Simulation summary

rutile-type SiO2(110) slab, 14.8 Å film | HSE06@PBE | electron affinity χ 3.4 eV [expt.: SiO2 (amorphous): electron affinity 0.9 eV (298 K)]